* Sc2AgSn (space group Fm-3m): r2SCAN first-neighbor distance r(Sc–Ag) 3.02 angstrom, first-neighbor distance r(Sc–Sn) 3.02 angstrom
* Ca7Co6Fe2O24Sr (space group Amm2): r²SCAN+U first-neighbor distance r(Co–O) 1.80 angstrom, first-neighbor distance r(Fe–O) 1.87 angstrom, first-neighbor distance r(Ca–O) 2.30 angstrom, first-neighbor distance r(Sr–O) 2.47 angstrom
* CsP2RbYb2 (space group P4mm): r²SCAN+rVV10 first-neighbor distance r(Yb–P) 2.83 angstrom, first-neighbor distance r(Cs–P) 3.56 angstrom, first-neighbor distance r(Rb–P) 3.57 angstrom
* Ca3Cl8Ga2 (space group C2/m): r²SCAN+rVV10 first-neighbor distance r(Ca–Cl) 2.70 angstrom, first-neighbor distance r(Ga–Cl) 2.84 angstrom
* La6Pd5Pt (space group Immm): r2SCAN first-neighbor distance r(La–Pd) 3.12 angstrom, first-neighbor distance r(La–Pt) 3.14 angstrom
* ScMgAgSn (space group Pmmm): r2SCAN first-neighbor distance r(Mg–Ag) 2.98 angstrom, first-neighbor distance r(Sc–Sn) 2.98 angstrom
* RbPuSn2Br8 (space group P-1): r²SCAN+U first-neighbor distance r(Sn–Br) 2.67 angstrom, first-neighbor distance r(Pu–Br) 2.88 angstrom, first-neighbor distance r(Rb–Br) 3.36 angstrom
* M-FOSb: r²SCAN+rVV10 first-neighbor distance r(Sb–F) 1.97 angstrom, first-neighbor distance r(Sb–O) 2.00 angstrom
* NiSiZr2 (space group Amm2): r2SCAN first-neighbor distance r(Ni–Si) 2.37 angstrom, first-neighbor distance r(Zr–Ni) 2.74 angstrom, first-neighbor distance r(Zr–Si) 2.75 angstrom
* Cs3F9KMg2 (space group P-3m1): r2SCAN first-neighbor distance r(Mg–F) 1.98 angstrom, first-neighbor distance r(K–F) 2.56 angstrom, first-neighbor distance r(Cs–F) 3.02 angstrom
* F2IMn (space group C2/m): r²SCAN+U+rVV10 first-neighbor distance r(Mn–F) 2.12 angstrom, first-neighbor distance r(I–I) 3.25 angstrom
* Cs3O6PuTl2 (space group C2/m): r2SCAN first-neighbor distance r(Pu–O) 1.92 angstrom, first-neighbor distance r(Tl–O) 2.54 angstrom, first-neighbor distance r(Cs–O) 2.90 angstrom
* BaS3Zr (space group C2/m): r²SCAN+rVV10 first-neighbor distance r(Zr–S) 2.55 angstrom, first-neighbor distance r(Ba–S) 3.18 angstrom
* AgSe8Zr4 (space group R-3m): r²SCAN+rVV10 first-neighbor distance r(Zr–Se) 2.69 angstrom, first-neighbor distance r(Ag–Se) 2.81 angstrom
* C10H23N2O2PS2 (space group P-1): r²SCAN+rVV10 first-neighbor distance r(P–S) 1.92 angstrom
* Ca2Pt3AlSi4 (space group P-4m2): r2SCAN first-neighbor distance r(Pt–Si) 2.40 angstrom, first-neighbor distance r(Al–Si) 2.54 angstrom, first-neighbor distance r(Ca–Si) 3.12 angstrom